monoclinic hafnium dioxide (P2₁/c, monoclinic), Mo dopant on a Hf site (Mo_Hf), M_tot = 2 μ_B at q = -2, M_tot = 1 μ_B at q = -3 by HISS (remark: one charge is never the lowest (negative U); one charge would lose its carrier to a band; such values missed their lab check) -> relaxation energy (charge -2, from the geometry of charge -3) 1.56 eV, Huang Rhys factor (charge -2, from the geometry of charge -3) 56, effective phonon energy (charge -2, along the -2/-3 configuration coordinate) 24 meV, effective phonon energy (charge -3, along the -2/-3 configuration coordinate) 25 meV